Simulation summary

At the HSE06 ΔSCF on r2SCAN+rVV10 geometries level, a surface N atom (bonded to H and Si, and to O of the adsorbate; 0.4 Å below the adsorbate-free surface's top heavy atom) beside reacted O3 (split into O (on N) and O2 (on Si)) on a-Si3N4 with 4.3 F/nm² and 4.3 NH/nm² (surface coverage 0.86 nm⁻²) (remark: its lab check passed, but had no case like this; one small patch, and a learned potential made the glass; the surface is metastable, as it has a lower form; other products may be lower) shows a core-level N 1s binding energy (from the vacuum level of the adsorbate-free surface, calibrated to one measured line) of 405.49 eV and a core-level N 1s binding-energy shift (relative to the substrate's own line) of 2.58 eV.

At the r2SCAN ΔSCF on r2SCAN+rVV10 geometries level, a surface N atom (bonded to 3 Ga, and to O of the adsorbate; 0.1 Å below the adsorbate-free surface's top heavy atom) beside intact adsorbed O3 on clean GaN(10-10) slab (surface coverage 1.01 nm⁻²) (remark: its lab check passed, but had no case like this; at best metastable, as a reacted form is lower) shows a core-level N 1s binding energy (from the vacuum level of the adsorbate-free surface, calibrated to one measured line) of 403.46 eV, a core-level N 1s binding-energy shift (relative to the substrate's own line) of 1.67 eV, an initial-state part of the N 1s shift (relative to the substrate's own line) of 1.15 eV and a final-state (screening) part of the N 1s shift (relative to the substrate's own line) of 0.52 eV.

At the HSE06 ΔSCF on r2SCAN+rVV10 geometries level, an N atom (bonded to 2 C and Si, and to Ge of the surface; one of 2 alike) of intact adsorbed SiH(NMe2)3 on clean Ge(100)-p(2×2) with buckled dimers (surface coverage 0.78 nm⁻²) (remark: its lab check passed, but had no case like this) shows a core-level N 1s binding energy (from the vacuum level of the adsorbate-free surface, calibrated to one measured line) of 405.12 eV.

According to PBEsol ΔSCF on r2SCAN+rVV10 geometries, a surface N atom (bonded to 3 Al, and to N of the adsorbate; 0.1 Å below the adsorbate-free surface's top heavy atom) beside intact adsorbed N2O on bare AlN(10-10) (coverage 1.08 per nm²) (remark: its lab check passed, but had no case like this) has a core-level N 1s binding energy (from the vacuum level of the adsorbate-free surface, calibrated to one measured line) of 402.80 eV and a core-level N 1s binding-energy shift (relative to the substrate's own line) of 1.44 eV.

According to r2SCAN ΔSCF on r2SCAN+rVV10 geometries, an N atom (in C12H30MoN4; bonded to 2 C and Mo, and to W of the surface) of reacted Mo(NtBu)2(NMe2)2 (split into C10H24MoN3 (on W) and C2H6N (on W)) on bare W(110) (coverage 0.67 per nm²) (remark: its lab check passed, but had no case like this; other products may be lower) has a core-level N 1s binding energy (from the Fermi level, calibrated to one measured line) of 398.03 eV.

According to RPBE ΔSCF on r2SCAN+rVV10 geometries, a surface N atom (bonded to 3 Ti, and to Ti of the adsorbate; level with the adsorbate-free surface's top heavy atom) beside the adsorbed product of the step N-Ti(NEtMe)3* + NH3 → N-Ti(NH2)(NEtMe)2* + HNEtMe (earlier: Ti(NEtMe)4 binds at N-H and loses NEtMe as HNEtMe) on TiN(111), with a full layer of NH in the places of the next N (coverage 1.08 per nm²) (remark: its lab check passed, but had no case like this; an idealized termination; the product may have lower forms) has a core-level N 1s binding energy (from the Fermi level, calibrated to one measured line) of 395.92 eV and a core-level N 1s binding-energy shift (relative to the substrate's own line) of -1.30 eV.

At the r2SCAN ΔSCF on r2SCAN+rVV10 geometries level, an N atom (in a molecule with no bond to the surface; bonded to 2 C and Zr; one of 4 alike) of intact adsorbed Zr(NMe2)4 on (101) surface of α-cristobalite SiO2 bearing 2.4 trimethylsiloxy and 2.4 OH groups per square nanometer (surface coverage 0.61 nm⁻²) (remark: its lab check passed, but had no case like this; one of several forms of this termination) shows a core-level N 1s binding energy (from the vacuum level of the adsorbate-free surface, calibrated to one measured line) of 402.03 eV.

According to r2SCAN ΔSCF on r2SCAN+rVV10 geometries, an N atom (in C8H24N4Ta; bonded to 2 C and Ta, and to Hf of the surface; one of 2 alike) of the adsorbed product of the step O-H* + Ta(NMe2)5 → O-Ta(NMe2)4* + HNMe2 on hydroxylated m-HfO2(001) slab with 7.6 bridge-bonded OH per nm² of surface (surface coverage 0.95 nm⁻²) (remark: its lab check passed, but had no case like this; the product may have lower forms) has a core-level N 1s binding energy (from the vacuum level of the adsorbate-free surface, calibrated to one measured line) of 402.82 eV.

According to r2SCAN ΔSCF on r2SCAN+rVV10 geometries, an N atom (in H3NSi3; bonded to 3 Si, and to 2 Ta of the surface) of reacted trisilylamine (split into H3NSi3 (on Ta) and 6 × H (on Ta)) on bare Ta(110) (coverage 0.81 per nm²) (remark: its lab check passed, but had no case like this; other products may be lower) has a core-level N 1s binding energy (from the Fermi level, calibrated to one measured line) of 397.84 eV.

At the PBEsol ΔSCF on r2SCAN+rVV10 geometries level, an N atom (bonded to 2 C and Si) of intact adsorbed SiH2(NEt2)2 on clean (010)-oriented NiSi surface (Pnma convention, b shorter than a and c) (surface coverage 0.44 nm⁻²) (remark: its lab check passed, but had no case like this; the thin slab distorts; the surface is metastable, as it has a lower form) shows a core-level N 1s binding energy (from the Fermi level, calibrated to one measured line) of 398.82 eV.

At the PBEsol ΔSCF on r2SCAN+rVV10 geometries level, an N atom (bonded to 2 C and Sn; one of 2 alike) of intact adsorbed Sn(NMe2)4 on pristine (-111) facet of m-ZrO2 (surface coverage 0.75 nm⁻²) (remark: its lab check passed, but had no case like this) shows a core-level N 1s binding energy (from the vacuum level of the adsorbate-free surface, calibrated to one measured line) of 402.51 eV.

According to PBEsol ΔSCF on r2SCAN+rVV10 geometries, an N atom (in C6H19N3OTa; bonded to 2 C and Ta) of the adsorbed product of the step O-Ta(NMe2)4* + H2O → O-Ta(NMe2)3(OH)* + HNMe2 (earlier: Ta(NMe2)5 binds at O-H and loses NMe2 as HNMe2) on hydroxyl-terminated hexagonal La2O3(0001) with a surface OH density of 10.0 nm⁻² (surface coverage 0.83 nm⁻²) (remark: its lab check passed, but had no case like this; one of several forms of this termination; the surface is metastable, as it has a lower form; the product may have lower forms; a little less sure, as it converged slowly) has a core-level N 1s binding energy (from the vacuum level of the adsorbate-free surface, calibrated to one measured line) of 401.05 eV.